First-principles data

ZnNiSb2S5 (space group Pm) / r²SCAN+rVV10 / density: 4.16 g/cc / energy relative to the most stable decomposition products: 141 meV atom⁻¹ / cohesive energy (E_coh): 3.43 eV atom⁻¹
Mg4InPSe4 (space group #156) / r²SCAN+rVV10 / density: 3.58 g/cc / energy relative to the most stable decomposition products: 25 meV atom⁻¹ / cohesive energy (E_coh): 3.65 eV atom⁻¹ / density of states at the Fermi energy: 0.02 per eV per atom
Ge2MoS7 (space group #3) / r²SCAN+rVV10 / density: 3.32 g/cc / energy relative to the most stable decomposition products: 65 meV atom⁻¹ / cohesive energy (E_coh): 4.04 eV atom⁻¹
titanium oxide Ti2O3 (space group #71) / HSE06 / density: 4.30 g/cc [measured: Ti2O3 (corundum type, R-3c): density = 4486 kg/m³, or 4.486 g/cm³]
In2TeSe5 (space group #18) / r²SCAN+rVV10 / density: 5.13 g/cc / energy relative to the most stable decomposition products: 144 meV atom⁻¹ / cohesive energy (E_coh): 2.95 eV atom⁻¹
WSeF2 (space group P2/m) / r²SCAN+U+rVV10 / density: 5.56 g/cc / energy relative to the most stable decomposition products: 314 meV atom⁻¹
chromium iridium silicide CrIrSi2 (space group #14) / r2SCAN / density: 9.21 g/cc / energy relative to the most stable decomposition products: 58 meV atom⁻¹ / cohesive energy (E_coh): 5.47 eV atom⁻¹ / density of states at the Fermi energy: 0.20 per eV per atom
strontium hafnium cobalt phosphide SrHf2CoP4 (space group #160) / r²SCAN+rVV10 / density: 6.83 g/cc / energy relative to the most stable decomposition products: 97 meV atom⁻¹ / cohesive energy (E_coh): 5.42 eV atom⁻¹ / density of states at the Fermi energy: 0.32 per eV per atom
2H-NbS2 (space group P63/mmc) / r2SCAN / density: 4.24 g/cc / cohesive energy (E_coh): 5.33 eV atom⁻¹ [measured: density = 4.41 g/cm³ (hexagonal); NbS2 (phase not stated): cohesive energy = 5.68 eV per atom]
GaSiO2(BO3) (space group P21) / r2SCAN / density: 3.92 g/cc / energy relative to the most stable decomposition products: 57 meV atom⁻¹ / cohesive energy (E_coh): 6.03 eV atom⁻¹
AlSi2C2N (space group #36) / r2SCAN / density: 3.23 g/cc / energy relative to the most stable decomposition products: 41 meV atom⁻¹ / cohesive energy (E_coh): 6.19 eV atom⁻¹
yttrium copper oxide Y2Cu3O6 (space group #191) / r²SCAN+U / density: 4.21 g/cc / energy relative to the most stable decomposition products: 738 meV atom⁻¹
Ag2S3O6 (space group #15) / r²SCAN+rVV10 / density: 4.25 g/cc / cohesive energy (E_coh): 3.85 eV atom⁻¹
LaCr3As3 (space group P21/m) / r²SCAN+rVV10 / density: 6.14 g/cc / energy relative to the most stable decomposition products: 183 meV atom⁻¹ / cohesive energy (E_coh): 4.10 eV atom⁻¹ / density of states at the Fermi energy: 0.52 per eV per atom
yttrium zinc molybdenum oxide YZn2MoO6 (space group #86) / r2SCAN / density: 6.17 g/cc / energy relative to the most stable decomposition products: 104 meV atom⁻¹ / cohesive energy (E_coh): 5.29 eV atom⁻¹
praseodymium zinc manganese nitride PrZn3MnN4 (space group #6) / r2SCAN / density: 6.64 g/cc / energy relative to the most stable decomposition products: 53 meV atom⁻¹ / density of states at the Fermi energy: 0.09 per eV per atom